{"formula": "β-ZrF4 (-111) surface", "case": "reaction Zr(C2H5)3* + F* + Zn(C2H5)2(g) → Zr(C2H5)4* + ZnF(C2H5)(g) at a top Zr atom (originally bonded to 6 F), 1.80 nm² supercell", "xc": "rev-vdW-DF2//r2SCAN+rVV10", "remark": "not checked against measurements", "reaction energy ΔE for taking up the ligand [eV]": 1.43}
{"formula": "sixfold-coordinated site on the α-AlF3 (01-12) surface", "case": "reaction Al(N2H4)* + N2H4(g) → Al(N2H4)2* at a top Al atom (originally bonded to 6 F), 1.92 nm² supercell", "xc": "r2SCAN+rVV10", "remark": "not checked against measurements; a state may be metastable", "reaction energy ΔE for taking up the ligand [eV]": 0.01}
{"formula": "fluorine-terminated bixbyite-type Y2O3(111) with a F surface density of 3.1 nm⁻²", "case": "reaction Y(OCH3)* + F* + Si(CH3)3(OCH3)(g) → Y(OCH3)2* + SiF(CH3)3(g) at a top Y atom (originally bonded to 3 O and 3 F), 1.94 nm² supercell", "xc": "r2SCAN+rVV10", "remark": "not checked against measurements", "reaction energy ΔE for taking up the ligand [eV]": 0.02}
{"formula": "amorphous SiO2 bearing 1.4 free OH groups per nm²", "case": "reaction Si(CF3COO)3* + CF3COOH(g) → Si(CF3COO)4* + H* (on O) at a top Si atom (originally bonded to 4 O), 1.45 nm² supercell", "xc": "HSE06-D3(BJ)//r2SCAN+rVV10", "remark": "not checked against measurements; a state is an ion pair, not a neutral adsorbed molecule; a state may be metastable; another Si also takes a fifth neighbour, which the equation doesn't show; crowded by its periodic images; one patch of a glass that a learned potential made; the site is in a strained three-membered ring; the surface is metastable, as it has a lower form", "reaction energy ΔE for taking up the ligand [eV]": -0.75}
{"formula": "SnF4(001) surface", "case": "reaction SnBr3* + F* + HBr(g) → SnBr4* + HF(g) at a top Sn atom (originally bonded to 6 F), 1.65 nm² supercell", "xc": "r2SCAN+rVV10", "remark": "not checked against measurements; a state may be metastable", "reaction energy ΔE for taking up the ligand [eV]": 0.06}
{"formula": "GaF3(01-12) at its sixfold site", "case": "reaction Ga(acac)2* + F* + Hacac(g) → Ga(acac)3* + HF(g) at a top Ga atom (originally bonded to 6 F), 2.01 nm² cell", "xc": "rev-vdW-DF2//r2SCAN+rVV10", "remark": "not checked against measurements; a state may be metastable", "reaction energy ΔE for taking up the ligand [eV]": 1.04}
{"formula": "CuCl(110) surface", "case": "reaction Cu(PMe3)* + PMe3(g) → Cu(PMe3)2* at a top Cu atom (originally bonded to 3 Cl), 1.60 nm² supercell", "xc": "r2SCAN+rVV10", "remark": "not checked against measurements; a state may be metastable; the whole slab distorted, so it may not be the real surface", "reaction energy ΔE for taking up the ligand [eV]": -1.08}
{"formula": "(10-14) NiCl2 with one additional NiCl2 unit", "case": "reaction Ni(Me2amd)* + Cl* + H(Me2amd)(g) → Ni(Me2amd)2* + HCl(g) (Me2amd = N,N'-dimethylacetamidinate) at the added Ni atom (originally bonded to 4 Cl), 1.44 nm² supercell", "xc": "RPBE//r2SCAN+rVV10", "remark": "not checked against measurements; another spin state is close in energy", "reaction energy ΔE for taking up the ligand [eV]": 0.33}
{"formula": "fluorinated anatase TiO2(101), with 10.3 F per nm²", "case": "reaction Ti(Me2amd)2* + F* + H(Me2amd)(g) → Ti(Me2amd)3* + HF(g) (Me2amd = N,N'-dimethylacetamidinate) at a top Ti atom (originally bonded to 4 O and 2 F), 1.16 nm² supercell", "xc": "rev-vdW-DF2//r2SCAN+rVV10", "remark": "not checked against measurements; a state may be metastable; crowded by its periodic images", "reaction energy ΔE for taking up the ligand [eV]": 1.25}
{"formula": "bare rutile-phase GeO2(110) slab", "case": "reaction Ge* + Hhfac(g) → Ge(hfac)* + H* (on O) at a top Ge atom (originally bonded to 5 O), 1.43 nm² supercell", "xc": "HSE06-D3(BJ)//r2SCAN+rVV10", "remark": "not checked against measurements; sensitive to the slab's thickness", "reaction energy ΔE for taking up the ligand [eV]": -2.30}
{"formula": "glassy HfOF2", "case": "reaction Hf(NMe2)3* + F* + Ga(NMe2)3(g) → Hf(NMe2)4* + GaF(NMe2)2(g) at a top Hf atom (originally bonded to 6 F), 1.39 nm² supercell", "xc": "HSE06-D3(BJ)//r2SCAN+rVV10", "remark": "not checked against measurements; one site of one small amorphous model", "reaction energy ΔE for taking up the ligand [eV]": 0.81}
{"formula": "β-PbF2(111)", "case": "reaction Pb* + NH3(g) → Pb(NH3)* at a top Pb atom (originally bonded to 7 F), 1.35 nm² cell", "xc": "r2SCAN+rVV10", "remark": "not checked against measurements", "reaction energy ΔE for taking up the ligand [eV]": -0.57}